We ran DFT (PBEsol) on a neutral vacant Zr site in a sheet of ordered Zr₀.₇₅Ti₀.₂₅S₂ (vs. pure elements, 36 atoms/cell) and found that its formation energy is 6.32 eV.